Simulation summary

We ran r2SCAN on HSE06 geometries on the Cd-Fe pair (Cd_Ga–Fe_Ga) in gallium mononitride (GaN) (charge -1, spin 5/2, about Cs symmetry, nucleus: Ga with 4 N at 1.90 to 1.96 Å, 3.2 Å from the atom with the most spin, mean of 2 alike) and found that its ⁶⁹Ga quadrupole coupling constant is -10.2 MHz and its spin-up minus spin-down electron count in the atom's Voronoi cell is 0.016 electrons.
We ran DD-PBE0 on HSE06 geometries on C on O's site next to Ca on Ga's site in beta-Ga2O3 in C2/m (charge 0, spin 1/2, on the O site with 3 Ga at a mean 1.91 Å and the Ga site with 6 O at a mean 2.00 Å, about C1 symmetry, nucleus: Ga with 6 O at 1.90 to 2.08 Å, 4.45 Å from the atom with the most spin) and found that its ⁶⁹Ga quadrupole coupling constant is -11.6 MHz and its spin-up minus spin-down electron count in the atom's Voronoi cell is 0.002 electrons.